Within transition-state theory on r2SCAN+rVV10, the reaction MoF6 → MoF4* + F* + F* at a full inhibitor layer of ethanol (bound by EtOH → C2H5O* + ½ H2; 5.9 per nm²) on Mo(110) (clean surface) (1.54 nm² cell, gas at 10 Pa) (remark: not checked against measurements; an upper limit; the inhibitors move aside, over an unknown barrier; with estimated vibrations) is found to have a log10 of the reaction probability at 400 °C of 0.0.
Within transition-state theory on optB88-vdW//r2SCAN+rVV10, the reaction O-H* + Cu(hfac)2 → O-Cu(hfac)* + Hhfac (Cu(hfac)2 = bis(hexafluoroacetylacetonato)copper) at a full inhibitor layer of (dimethylamino)trimethylsilane (bound by SiMe3(NMe2) + H* → SiC3H9* + C2H7N; 0.7 per nm²) on methyl-terminated amorphous SiO2 with residual OH (2.8 Si-CH3 and 1.4 OH per nm²), a model of SiOCH (1.45 nm² cell, gas at 10 Pa) (remark: not checked against measurements; no saddle was found; one patch of a glass that a learned potential made; the products lie above the transition state; the slab may have a lower form; with estimated vibrations) is found to have a log10 of the reaction probability at 250 °C of -10.1.
The reaction Ru(EtCp)2 → C14H17Ru* + H* (by C-H scission, on the surface's metal atoms; Ru(EtCp)2 = bis(ethylcyclopentadienyl)ruthenium) at a full inhibitor layer of phenylphosphonic acid (bound by PhPO3H2 → PC6H6O3* + ½ H2; 4.5 per nm²) on clean TiN(100) surface (1.78 nm² cell, gas at 10 Pa) was studied in transition-state theory on rev-vdW-DF2//r2SCAN+rVV10 (remark: not checked against measurements; from a constrained structure, not a true saddle; with estimated vibrations), where its log10 of the reaction probability at 250 °C equals -34.3.
Within transition-state theory on HSE06-D3(BJ)//r2SCAN+rVV10, the reaction MoO2Cl2 → MoO2Cl* + Cl* at a full inhibitor layer of aniline (bound by aniline → C6H6N* + H*; 1.7 per nm²), less one molecule per cell, on bare amorphous HfO2 (1.19 nm² cell, gas at 10 Pa) (remark: not checked against measurements; an upper limit; one patch of a glass that a learned potential made; the reference layer relaxed to a lower form; with estimated vibrations) is found to have a log10 of the reaction probability at 400 °C of 0.0.
Within transition-state theory on rev-vdW-DF2//r2SCAN+rVV10, the reaction WCl5 → WCl4* + Cl* at a full inhibitor layer of aniline (bound by aniline → C6H6N* + ½ H2; 2.7 per nm²), less one molecule per cell, on W(110) (clean surface) (1.48 nm² cell, gas at 10 Pa) (remark: not checked against measurements; an upper limit; with estimated vibrations) is found to have a log10 of the reaction probability at 400 °C of 0.0.
The reaction [C5H7O2]* + Ru(C6H6)(chd) → [C5H7O2]Ru(C6H6)* + chd (Ru(C6H6)(chd) = (benzene)(1,3-cyclohexadiene)ruthenium) at a full inhibitor layer of acetylacetone (enol) (bound by Hacac + NH2* → C5H7O2* + NH3; 3.4 per nm²) on amorphous Si3N4 with 4.3×10¹⁴ cm⁻² NH2 and 4.3×10¹⁴ cm⁻² NH (1.16 nm² cell, gas at 10 Pa) was studied in transition-state theory on HSE06-D3(BJ)//r2SCAN+rVV10 (remark: not checked against measurements; from a constrained structure, not a true saddle; its edge-sharing tetrahedra may be unusually reactive; one patch of a glass that a learned potential made; the products lie above the transition state; the slab has a lower form; with estimated vibrations), where its log10 of the reaction probability at 250 °C equals -28.5.
The reaction Ru(tmm)(CO)3 → C7H5O3Ru* + H* (by C-H scission, on the surface's metal atoms; Ru(tmm)(CO)3 = tricarbonyl(trimethylenemethane)ruthenium) on β-Mo2N-type W2N(001), tetragonal, bare (1.46 nm² cell, gas at 10 Pa) was studied in transition-state theory on r2SCAN+rVV10 (remark: this method missed its lab check on sticking probabilities; the slab has a lower form), where its log10 of the reaction probability at 250 °C equals 0.0.
The reaction C2H2N3* + H2O → triazole + OH* at a full inhibitor layer of 1,2,4-triazole (bound by triazole → C2H2N3* + ½ H2; 5.4 per nm²) on Cu(111) (clean surface) (1.48 nm² cell, gas at 10 Pa) was studied in transition-state theory on rev-vdW-DF2//r2SCAN+rVV10 (remark: r2SCAN+rVV10 missed its lab check on layers' densities and losses; an upper limit; from a constrained structure, not a true saddle; with estimated vibrations), where its log10 of the reaction probability at 250 °C equals -3.3.
Within transition-state theory on r2SCAN+rVV10, the reaction Mn(EtCp)2 → C14H17Mn* + H* (by C-H scission; Mn(EtCp)2 = bis(ethylcyclopentadienyl)manganese) on Ru(0001) (clean surface) (1.01 nm² cell, gas at 10 Pa) (remark: this method missed its lab check on sticking probabilities; crowded by its periodic images; the gas's spin state is unsure) is found to have a log10 of the reaction probability at 250 °C of 0.0.
Within transition-state theory on rev-vdW-DF2//r2SCAN+rVV10, the reaction Hf(NMe2)4 → C8H23HfN4* + H* (by C-H scission; Hf(NMe2)4 = tetrakis(dimethylamido)hafnium) at a full inhibitor layer of pyridine (bound by pyridine → C5H4N* + ½ H2; 4.2 per nm²) on bare Pt(111) (1.67 nm² cell, gas at 10 Pa) (remark: not checked against measurements; no saddle was found; the inhibitors move aside, over an unknown barrier; the products lie above the transition state; with estimated vibrations) is found to have a log10 of the reaction probability at 250 °C of -18.9.
The reaction MoCl5 → MoCl4* + Cl* at a full inhibitor layer of (dimethylamino)trimethylsilane (bound by SiMe3(NMe2) → SiC4H12N* + CH3*; 1.1 per nm²) on clean WC(0001) (W-terminated) (0.88 nm² cell, gas at 10 Pa) was studied in transition-state theory on r2SCAN+rVV10 (remark: not checked against measurements; an upper limit; with estimated vibrations), where its log10 of the reaction probability at 400 °C equals 0.0.
The reaction O-H* + Ru(EtCp)2 → O-Ru(EtCp)* + EtCpH (Ru(EtCp)2 = bis(ethylcyclopentadienyl)ruthenium) on rutile SnO2(110) bearing 4.7 on-top (terminal) OH and 4.7 bridging OH per square nanometre (1.29 nm² cell, gas at 10 Pa) was studied in transition-state theory on HSE06-D3(BJ)//r2SCAN+rVV10 (remark: r2SCAN+rVV10 missed its lab check on sticking probabilities; sensitive to the slab's thickness), where its log10 of the reaction probability at 250 °C equals -18.8.
Within transition-state theory on HSE06-D3(BJ)//r2SCAN+rVV10, the reaction O-H* + SiCl4 → O-SiCl3* + HCl on amorphous Al2O3 surface with an OH density of 7.2 nm⁻² (1.11 nm² cell, gas at 10 Pa) (remark: r2SCAN+rVV10 missed its lab check on sticking probabilities; a lower path may exist; an adduct forms first, over the path's highest saddle; one patch of a glass that a learned potential made; other bonds change too; the slab has a lower form) is found to have a log10 of the reaction probability at 250 °C of -0.3.
The reaction C5H7O2* + H2O → Hacac + OH* at a full inhibitor layer of acetylacetone (enol) (bound by Hacac → C5H7O2* + H*; 2.6 per nm²) on clean TiSi2(001) with the C54 structure (1.57 nm² cell, gas at 10 Pa) was studied in transition-state theory on optB88-vdW//r2SCAN+rVV10 (remark: r2SCAN+rVV10 missed its lab check on layers' densities and losses; the slab has a lower form), where its log10 of the reaction probability at 250 °C equals -12.6.
The reaction N-H* + Hf(NMe2)4 → N-Hf(NMe2)3* + HNMe2 (Hf(NMe2)4 = tetrakis(dimethylamido)hafnium) on θ-TaN(0001) terminated by a full layer of NH at the next N sites (0.89 nm² cell, gas at 10 Pa) was studied in transition-state theory on r2SCAN+rVV10 (remark: this method missed its lab check on sticking probabilities; crowded by its periodic images; its electronic state is in doubt), where its log10 of the reaction probability at 250 °C equals -7.9.
Within transition-state theory on r2SCAN+rVV10, the reaction [C4H9S]* + MoO2Cl2 → Cl* + [C4H9S]MoO2Cl at a full inhibitor layer of butanethiol (bound by BuSH → C4H9S* + ½ H2; 6.5 per nm²), less one molecule per cell, on clean NiAl(110) surface (0.92 nm² cell, gas at 10 Pa) (remark: not checked against measurements; from a constrained structure, not a true saddle; the products lie above the transition state; the reference layer relaxed to a lower form; the top may be a constrained point on the way into the layer; with estimated vibrations) is found to have a log10 of the reaction probability at 400 °C of -0.6.
Within transition-state theory on rev-vdW-DF2//r2SCAN+rVV10, the reaction [C6H6N]* + MoCl5 → Cl* + [C6H6N]MoCl4 at a full inhibitor layer of aniline (bound by aniline + OH* → C6H6N* + H2O; 4.9 per nm²), less one molecule per cell, on hydroxylated wz-ZnO(0001) slab with a bridging OH surface density of 5.6 nm⁻² (1.44 nm² cell, gas at 10 Pa) (remark: not checked against measurements; from a constrained structure, not a true saddle; the polar slab has an unscreened field; the reference layer relaxed to a lower form; with estimated vibrations) is found to have a log10 of the reaction probability at 400 °C of -12.8.
Within transition-state theory on optB88-vdW//r2SCAN+rVV10, the reaction Mo(NMe2)3* + H2 → MoH(NMe2)2* + HNMe2 (with further changes of bonds) on hydroxylated monoclinic ZrO2(-111), with 4.5 bridging OH per nm², carrying the product of O-H* + Mo(NMe2)4 → O-Mo(NMe2)3* + HNMe2 (1.33 nm² cell, gas at 10 Pa) (remark: not checked against measurements; a barrierless path may exist; the precursor's own reaction is doubtful) is found to have a log10 of the reaction probability at 250 °C of -11.9.
The reaction [C4H9S]* + CoCp2 → C5H5* + [C4H9S]Co(C5H5) (CoCp2 = bis(cyclopentadienyl)cobalt) at a full inhibitor layer of butanethiol (bound by BuSH → C4H9S* + ½ H2; 6.1 per nm²) on Co(0001) (clean surface) (1.47 nm² cell, gas at 10 Pa) was studied in transition-state theory on optB88-vdW//r2SCAN+rVV10 (remark: not checked against measurements; a structure isn't fully relaxed; an inhibitor lifts off the surface, over an unknown barrier; from a constrained structure, not a true saddle; with estimated vibrations), where its log10 of the reaction probability at 250 °C equals -47.1.